{"formula": "layered hexagonal AlN co-doped with 12.5 cat% Zn and 4.17 cat% W, held flat", "case": "unstressed, disorder represented by a single Al40Zn6W2N48 quasirandom cell", "xc": "r2SCAN+rVV10", "effective number of nearest neighbors of Al": 4.4, "d_mean(Al), bond length [Å]": 1.940, "effective number of nearest neighbors of Zn": 4.5, "d_mean(Zn), bond length [Å]": 2.060, "effective number of nearest neighbors of W": 4.4, "d_mean(W), bond length [Å]": 1.924}
{"formula": "(001)-oriented polar orthorhombic ZrO2 (space group Pca2_1) between short-circuited molybdenum-terminated MoN(0001) electrodes", "case": "single-domain slab with 8 cation planes, MoN in the NiAs structure strained to fit it, atomically abrupt interfaces, polarization measured from the cubic fluorite structure", "xc": "RPBE on r2SCAN+rVV10 geometries", "remark": "the same calculation in HSE06 missed its lab check; the electrode is strained by up to 7.6%", "electron Schottky barrier height with polarization pointing away from the interface [eV]": 0.94, "conduction-band offset from the electrode Fermi level (P toward the interface) [eV]": 1.84, "Φp (P pointing away from the interface) [eV]": 3.00, "hole barrier height for polarization directed toward the interface [eV]": 2.11}
{"formula": "BMe3 adsorbed on Si(111), with one H on each top Si atom", "case": "intact molecule, surface coverage 0.87 nm^-2", "xc": "RPBE-D3//r2SCAN+rVV10", "remark": "not checked against measurements", "binding energy to the surface (negative if bound) [eV]": -0.27}
{"formula": "interstitial C near the interface of Al2O3 on 4H-SiC(0001)", "case": "4.4 Å into the amorphous Al2O3 from interface 2, the C face, (000-1), of 4H-SiC against Al2O3, bonded to 1 Al + 2 O at charge +2, bonded to 3 Al + 1 O at charge -2", "xc": "HSE06", "remark": "one site in one model", "total spin magnetic moment (q = 0) [Bohr magnetons]": 0.00, "shortest bond length of the C atom, to O, charge state 0 [Å]": 1.260, "q_IAO(C), charge state 0 [e]": -0.17}
{"formula": "quartz-type GeO2", "case": "Al_Ge-V_O complex, charge 0, spin 1/2, about C1 symmetry, nucleus: O with 2 Ge at 1.74 to 1.76 Å, 1.76 Å from the atom with the most spin", "xc": "HSE06", "¹⁷O HFC principal value Aii (lowest in magnitude) [MHz]": -67.2, "¹⁷O HFC principal value Aii (second largest in magnitude) [MHz]": -67.7, "¹⁷O HFC principal value Aii (greatest in magnitude) [MHz]": -104, "core-polarization contribution to the ¹⁷O isotropic hyperfine coupling constant [MHz]": 8.21}
{"formula": "OH-terminated m-HfO2(001) (7.6 bridging OH nm⁻²)", "case": "Cl atom (bonded to Al; accepting an H bond from O; one of 2 alike) of intact adsorbed AlCl3, surface coverage 0.95 nm⁻²", "xc": "r2SCAN ΔSCF on r2SCAN+rVV10 geometries", "remark": "its lab check passed, but had no case like this; at best metastable, as a reacted form is lower", "Cl 2p3/2 binding energy (referenced to the vacuum level of the adsorbate-free surface, calibrated to one measured line) [eV]": 204.25}
{"formula": "atomic F adsorbed on Al/Ir-terminated IrAl(110) precovered with 11.7 F per nm²", "case": "1.02 nm² surface supercell", "xc": "rev-vdW-DF2", "remark": "the surface itself rearranges; the layer rearranges into a lower form than its reference; an adsorbed state may be short-lived; the layer has a lower arrangement that the search missed; may include a further rebuilding of the surface", "nearest surface Al distance from adsorbate F [Å]": 1.83}
{"formula": "cation-anion co-doped m-ZrO2 (P21/c), Al on 6.25% of cation sites, Cl on 3.12% of anion sites", "case": "unstressed, disorder represented by a single Zr30Al2O62Cl2 quasirandom cell", "xc": "PBEsol", "remark": "not checked against measurements", "minimum pseudocubic lattice parameter [Å]": 5.146, "pseudocubic lattice parameter bpc, with apc ≤ bpc ≤ cpc [Å]": 5.168, "max(apc, bpc, cpc) [Å]": 5.367}